Computed values

PET-OMat-S (machine-learned potential) predicts that CrFePt6 [Pmma] (2 + 2 superlattice) has a bulk modulus of 183 GPa.

MACE-MPA-0 (machine-learned potential) predicts that monoclinic LaBr2I [No. 11] has a bulk modulus of 20 GPa.